Formula  Symmetry  Case  Functional  abs(S) at n_e = 10¹⁸ cm⁻³ (same model) [μV K⁻¹]  n-type density-of-states effective mass from HSE06 bands [m_e]
WTeSe  R3m, #160  carriers: electrons  PBEsol, with HSE06's band energies  440  0.96